Computed values

Compound	Space group	Case	Functional	Remark	Result
a-Si₃N₄ with 4.3 NH₂/nm² and 4.3 NH/nm²	-	reaction N-H* + SnCl4 → N-SnCl3* + HCl, 1.16 nm² cell, gas at 10 Pa	transition-state theory on HSE06-D3(BJ)//r2SCAN+rVV10	r2SCAN+rVV10 missed its lab check on sticking probabilities; its edge-sharing tetrahedra may be unusually reactive; one patch of a glass that a learned potential made; the saddle may be that of another motion; the slab has a lower form	Arrhenius parameter Ea for the rate constant from the adsorbed state at 250 °C 0.65 eV; decadic logarithm of the rate coefficient in s⁻¹ for reaction out of the adsorbed state at 250 °C 7.2; log10 of the backward rate constant (s⁻¹) at 250 °C 12.8; log10 γ (γ = reaction probability per collision) at 250 °C 0.0
Cu	Fm-3m	Zr-C pair (Zr on Cu's site and interstitial C), 108-site supercell	PBEsol on rescaled r2SCAN geometries	not checked against measurements	maximum binding energy among the configurations examined (attraction positive) 0.449 eV